DFT results

SnAl3Ga2Ba5 [No. 187] by LDA (remark: doubtful) -> DOS near EF (about ±0.4 eV) 0.427 states/eV per atom
VBa2O4 [No. 14] by PBEsol -> DOS near EF (about ±0.4 eV) 0.359 states/eV per atom, spin polarization around the Fermi energy 88.97 %, maximum site-projected spin moment 0.660 Bohr magnetons
PdPtGe4 [No. 166], neutral Pd_Pt defect, 24-atom supercell by BEEF-vdW -> DOS near EF (about ±0.4 eV) 0.416 states/eV per atom
GaAu2Mn [No. 47], neutral Ga_Mn defect, 32-atom supercell by r2SCAN -> DOS near EF (about ±0.4 eV) 0.362 states/eV per atom, spin polarization around the Fermi energy -3.95 %, total spin magnetic moment of the cell 4.012 Bohr magnetons, maximum site-projected spin moment 4.234 Bohr magnetons
VCr2Mn3 [P4/mmm] by SCAN (remark: doubtful: a missing or small moment may come from starting with too little spin, or none) -> DOS near EF (about ±0.4 eV) 1.178 states/eV per atom
AlGa2InIrCa [No. 51] by r2SCAN -> DOS near EF (about ±0.4 eV) 0.256 states/eV per atom
TaIr3Al2 [P4/mmm], Ni substituting for Al, 1 in 8 by HSE06 -> DOS near EF (about ±0.4 eV) 0.286 states/eV per atom, spin polarization around the Fermi energy 0.60 %, maximum site-projected spin moment 1.273 Bohr magnetons
ordered Hf2Se0.5S0.5 [No. 187], neutral O_i defect, 24-atom supercell by r2SCAN -> DOS near EF (about ±0.4 eV) 0.420 states/eV per atom